Computed values

ZnCdMg4N4 (Cmmm, orthorhombic) by DFT-r2SCAN -> mean atomic volume 16.6 Å³ per atom
RhBe (Pm-3m) by DFT-PBE -> mean atomic volume 10.7 Å³ per atom
Ga3Ni2Lu13 (Immm, orthorhombic), treated as non-magnetic by DFT-r2SCAN -> calculated band gap 0.00 eV
ordered YSb0.5As0.5 (R-3m, rhombohedral), compare: mixture by DFT (LDA) -> V_0 (LDA) 25.36 Å³ per atom, LDA formation energy -1.421 eV atom⁻¹
Mg2Mn3Ge3 (P63/mcm) by DFT-r2SCAN (remark: the magnetic order is undecided) -> highest magnetic moment on any atom 3.87 μB, μ_0M_s 0.33 T, magnitude of the spin polarisation of the Fermi-level density of states 23 %, min(E_non-FM) − E_FM -75 meV per magnetic atom
Sc2Hf3Pt3C (P63/mcm) by DFT-r2SCAN -> magnetic moment per atom 0.00 μB/atom
hexagonal antiperovskite Ba3LiN by r2SCAN+rVV10 -> E_f -0.40 eV atom⁻¹
IrRb3Br6 (P21/c, monoclinic) by r2SCAN+rVV10 -> E_f -1.32 eV atom⁻¹
sodium trifluoroberyllate (Pm-3m, cubic) by PBE0 -> mean atomic volume 8.7 Å³ per atom
gallium orthovanadate (I41md, tetragonal) by r2SCAN+rVV10 -> mean atomic volume 9.8 Å³ per atom
Cr9PdK2S16 (P-1, triclinic) by DFT-r2SCAN -> density 3.69 g/cm^3, ΔE vs. competing phases 25 meV/atom, E_coh 4.08 eV atom⁻¹
CsBaF3 (R-3) by DFT-r2SCAN -> mean atomic volume 26.2 Å³ per atom